Computed values

Calculations on CdMg3O4 (R3m) with DFT-LDA yield a computed smallest direct gap of 1.114 eV.

Calculations on Al2In3P3As2 (Imm2, no. 44) (biaxially strained by +2% in the (001) plane) with HSE06 hybrid DFT yield a computed smallest direct gap of 1.549 eV, an energy relative to the unstrained cell of 6.170 meV/atom and a mean in-plane stress, positive in tension of 1.982 GPa.

With DFT-LDA, we obtain for ZnLiCl3 (Cmc2_1, no. 36) a computed smallest direct gap of 3.856 eV.

Calculations on Ga3AlAsP3 (Pmm2) with DFT (PBEsol) yield a computed smallest direct gap of 1.410 eV.

With HSE06 hybrid DFT, we obtain for InGa2Al2P5 (I-4m2) a computed smallest direct gap of 2.120 eV.

With DD-RSH-CAM, we obtain for Al2GaP2Sb (I-4m2, no. 119) (pressurized to 2 GPa) a computed smallest direct gap of 1.716 eV.

With HSE06 hybrid DFT, we obtain for BeCsBrCl2 (Cc, no. 9) a computed smallest direct gap of 6.450 eV.

Calculations on ilmenite-type VCuO3 (R-3, no. 148) with LDA+U yield a computed smallest direct gap of 1.266 eV.